Simulation summary

| crystal | case | functional | remark | shortest bond from adsorbate C to surface Zr [Å] | shortest bond from adsorbate O to surface Zr [Å] | shortest bond from adsorbate C to surface O [Å] | largest change in C-O bond length on adsorption [Å] |
|---|---|---|---|---|---|---|---|
| CO₂ adsorbed on the hydroxylated monoclinic ZrO₂ (1̄11) surface (4.5 bridging OH/nm²) | not dissociated, surface concentration 0.75E14 cm-2 | r2SCAN+rVV10 | a bond of the surface opens | 2.66 | 2.28 | 1.36 | 0.111 |